Simulation summary

optB88-vdW run on intermetallic Hf4IrZn3 in Pmmm, neutral Ir antisite on the Hf site (next to 8 Zn), 32-site supercell finished: density of states within about 0.4 eV of the Fermi energy = 0.654 states/eV per atom
DFT (r2SCAN) run on Ni5GeAs2 (001) in Immm, film thickness 11.2 Å finished: mean distance to the closest neighbouring atom = 2.367 Å, height difference between the highest and lowest nuclei in the film = 10.21 Å, closest atom–atom distance = 2.325 Å
DFT (r2SCAN) run on BaSi4O9 in P-6c2, Li substituting for Si (6-fold site), 1 in 8 finished: lattice parameter a = 6.547 Å, lattice parameter c = 9.930 Å, average distance from the dopant site to its 6 nearest neighbors = 2.040 Å, relative change in volume per atom = 7.079 %
HSE03 run on Sc5CSe4 in I4/m finished: density of states within about 0.4 eV of the Fermi energy = 0.413 states/eV per atom
PET-OMat-S (machine-learned potential) run on YC (yttrium monocarbide) in C2/m, neutral missing Y atom (5-fold site), carbon-rich, 24 atoms/cell finished: E_f = 2.28 eV
DFT (PBEsol) run on intermetallic MgSc4Ag, (101)-oriented slab, t ≈ 13 Å, outermost Sc atoms replaced with Zr finished: density of states within about 0.2 eV of the Fermi energy = 1.476 states/eV per atom
DFT (PBEsol) run on intermetallic Hf4ZrCu in P4/mmm finished: computed bandgap = 0.00 eV
DFT (PBEsol) run on intermetallic Sc4InAl, (11-20)-oriented slab, t ≈ 7 Å, outermost Al atoms replaced with Ga finished: mean distance to the closest neighbouring atom = 2.892 Å, vertical height h between the lowest and highest atoms = 5.133 Å, minimum distance d_min from a substitution site to any atom in the rest of the slab = 2.702 Å
DFT-LDA run on ZnSnPAs in I212121, Se on the As site, on 1 of 8 sublattice sites finished: computed E_LUMO − E_HOMO = 0.000 eV
DFT (r2SCAN) run on intermetallic CrRu3 (0001) in P63/mmc, film thickness 4.2 Å finished: density of states within about 0.2 eV of the Fermi energy = 1.123 states/eV per atom
DFT-LDA run on MgCd3STe3 in P3m1 finished: electron band mass = 0.08 m0
hybrid DFT (HSE06) run on intermetallic Co4Pt5Cu in P4/mmm finished: density of states within about 0.2 eV of the Fermi energy = 0.406 states/eV per atom, spin polarization around the Fermi energy = -42.41 %, maximum local spin moment = 2.407 Bohr magnetons